DFT results

According to r2SCAN+rVV10, Zr₂NiAsP in P6₃/mmc, no. 194 has an electronic DOS in a window of about ±0.2 eV centered on the Fermi energy of 0.185 states/eV per atom. According to r²SCAN, a (1 1 0)-oriented surface of SrLa₂ in I4/mmm, no. 139 (thickness t = 13.2 Å) (remark: doubtful) has an electronic DOS in a window of about ±0.2 eV centered on the Fermi energy of 1.395 states/eV per atom. At the r2SCAN+D3(BJ) level, a selenium-for-antimony substitution in Sr₃BSbO₃ in P6₃/mmc, no. 194 (substituted fraction x = 1/6) (remark: doubtful: it includes the strain energy of another functional's geometry) shows an energy of substitution of 0.01 eV. At the HSE03 level, MgIrGe in P4/nmm, no. 129 shows an electronic DOS in a window of about ±0.2 eV centered on the Fermi energy of 0.361 states/eV per atom. According to r2SCAN+rVV10, an iron-for-cobalt substitution in Co₂HfSi₂ in I4/mmm, no. 139 (substituted fraction x = 1/10) has an electronic DOS in a window of about ±0.4 eV centered on the Fermi energy of 0.457 states/eV per atom. According to r²SCAN, a (110)-oriented film of Pt₈Pd (≈12-Å-thick layer, film plane {100} in the underlying cubic frame, outermost Pt exchanged for Ru) has an electronic DOS in a window of about ±0.2 eV centered on the Fermi energy of 1.306 states/eV per atom. At the HSE06 level, a tantalum-for-indium substitution in rock-salt InP (substituted fraction x = 1/16) (remark: doubtful: it includes the strain energy of another functional's geometry) shows an energy of substitution of -1.02 eV. At the r²SCAN level, a (1 0 0)-oriented surface of SrHN in Cmcm, no. 63 (thickness t = 12.9 Å) shows a surface energy γ of 0.48 J m⁻². According to r2SCAN+rVV10, a manganese-for-cobalt substitution in Sr₂CoTaO₆ in Fm3̄m, no. 225 (substituted fraction x = 1/4) has a total spin moment per cell of 14 Bohr magnetons and a largest local spin magnetic moment μ_spin of 2.955 Bohr magnetons. At the r²SCAN level, Ta6Mo3W2Co in Immm shows an electronic DOS in a window of about ±0.4 eV centered on the Fermi energy of 0.604 states/eV per atom, a Voigt–Reuss–Hill shear modulus of 101.1 GPa, an E_Hill of 266.5 GPa, a mixing energy relative to Ta₆Mo₅Co and Ta₆W₅Co in the Immm structure of 5.397 meV atom⁻¹, a VRH Poisson's ratio of 0.318 and a polycrystalline longitudinal sound velocity of 4.977 km s⁻¹. At the HSE06 level, a sheet of PbSnSSe in Pm (1 layer) (remark: doubtful) shows an electron affinity (EA) of 3.92 eV. At the PBEsol level, a (101̄0)-oriented surface of Mg₃VRh₄ in R3̄m, no. 166 (thickness t = 5.0 Å) shows a surface energy γ of 2.06 J m⁻².